We ran RPBE on a single Al adatom on Cu(100) under 1.5% of biaxial compression (remark: not checked against measurements) and found that its ΔE_hop, easy direction is 0.479 eV and its adatom–surface atom exchange barrier, Eex is 0.639 eV.
We ran RPBE on an isolated Co adatom on 2 ML of pseudomorphic Pt on Ir(111) (remark: not checked against measurements; the added element's arrangement is assumed) and found that its ΔE_hop, easy direction is 0.163 eV.
We ran DFT-PBEsol on an isolated Al adatom on strained Ag(111) (in-plane εxx = εyy = −3%) (remark: not checked against measurements) and found that its ΔE_hop, easy direction is 0.065 eV and its adatom–surface atom exchange barrier, Eex is 0.717 eV.
When a single vanadium adatom supported on monolayer SnS2 in the 1T phase is calculated with HSE06//r2SCAN+rVV10 (remark: the same calculation in r2SCAN+rVV10 missed its lab check on barriers; the program warned about an electronic state; may depend on the cell and k-mesh), the ΔE_hop, easy direction is 1.135 eV.
When a single indium atom on the (100) face of molybdenum is calculated with RPBE (remark: the same calculation in r2SCAN+rVV10 missed its lab check on barriers), the ΔE_hop, easy direction is 0.653 eV and the adatom–surface atom exchange barrier, Eex is 1.203 eV.
We ran r2SCAN+rVV10 on a single Co adatom on the Ta(110) surface alloy with 25 at.% Pd in the outermost layer (remark: not checked against measurements; functionals disagree on its spin; the added element's arrangement is assumed) and found that its ΔE_hop, easy direction is 0.700 eV.
We ran DFT-PBEsol on an isolated W adatom on Pt(111) covered with 0.25 ML of C (remark: not checked against measurements; the added element's arrangement is assumed) and found that its ΔE_hop, easy direction is 1.594 eV.
We ran HSE06//r2SCAN+rVV10 on Cr_1 on clean MgO(100) (remark: the same calculation in r2SCAN+rVV10 missed its lab check on barriers) and found that its ΔE_hop, easy direction is 0.205 eV.
We ran rev-vdW-DF2 on an individual niobium atom on otherwise adsorbate-free silicon (100) with rows of buckled dimers forming a p(2×2) structure (remark: the same calculation in r2SCAN+rVV10 missed its lab check on barriers; assumes that the spin changes freely along the path) and found that its ΔE_hop, easy direction is 1.908 eV.
When one Pd atom adsorbed on a monolayer of h-BN is calculated with rev-vdW-DF2 (remark: the same calculation in r2SCAN+rVV10 missed its lab check on barriers), the ΔE_hop, easy direction is 0.203 eV.
We ran RPBE on a single antimony atom on the (211) face of tungsten (remark: the same calculation in r2SCAN+rVV10 missed its lab check on barriers) and found that its ΔE_hop, easy direction is 0.360 eV and its ΔE_hop, second easiest direction is 1.180 eV.